Computed values

PET-OMat-S (machine-learned potential) predicts that MoHfN₂ (P-6m2) has a volume of 11.1 Å³ per atom. PBEsol gives Rh₇Ge (Pmm2) (in the unit cell of Co₇Ge) a calculated band gap of 0.00 eV. HSE06 predicts that FeScSrBaO₆ (F-43m) (remark: not the ground state; doubtful) has a hole mass (harmonic mean over directions) of 1.197 m_e. r²SCAN gives Sn₂HfSiO₈ (Immm) a volume of 11.1 Å³ per atom. MACE-MPA-0 (machine-learned potential) gives GaNiCo₂ (P4/mmm) an energy of formation of -0.12 eV per atom. r²SCAN predicts that Co₆RhRu₃ (P3m1) (uniaxially strained by +4.5% along [1-100]) (remark: doubtful) has a volume of 12.3 Å³ per atom. PBEsol predicts that Cu₃HfZr₂ (P4/mmm) has a density of states within about 0.2 eV of the Fermi level of 1.361 states/eV per atom. PET-OMat-S (machine-learned potential) gives Co₃Pt₂Mn (C2/m) (uniaxially strained by -0.75% along [010]) a volume of 11.9 Å³ per atom.